| Formula | Symmetry | System | Method | Calculated band gap [eV] |
|---|---|---|---|---|
| PdNi5 | P-6m2 | (11-20) surface, 5.1 Å film | PBEsol | 0.00 |
| HfTiN (hafnium titanium nitride) | C2/m | (001) slab, 9.7-Å-thick slab | PBEsol | 0.00 |